According to r²SCAN+rVV10, ThI₃Cl in P4₁ has a calculated energy band gap of 2.23 eV.

At the r2SCAN level, La₂YbO₄ in Fd-3m shows a magnetization M of 0.00 μ_B/atom.

At the r²SCAN+U level, Cs₃CoO₃(O₂) in Ima2 shows a calculated smallest valence-to-conduction band separation at the same k-point of 0.83 eV.

According to r²SCAN+U, K2ScCrO4 in P2/m has a formation energy per atom of -2.60 eV per atom.

According to r2SCAN, Nb₅FeB₂ in I4/mcm has a largest atom-resolved magnetic moment of 2.10 Bohr magnetons, a Js of 0.00 T, an absolute spin polarisation at the Fermi level of 0.0 % and an energy of the lowest non-ferromagnetic order relative to the ferromagnetic state of -74.1 meV per magnetic atom.

According to rev-vdW-DF2, ScIBr₂ in C2/m has a formation energy per atom of -1.60 eV per atom.

At the r²SCAN+U level, KPdCrF₆ in Imma shows a largest atom-resolved magnetic moment of 2.37 Bohr magnetons, a Js of 0.08 T and an energy of the lowest non-ferromagnetic order relative to the ferromagnetic state of -35 meV per magnetic atom.

According to r²SCAN+rVV10, NaPbSbTe3 in Cc has a magnetization M of 0.00 μ_B/atom.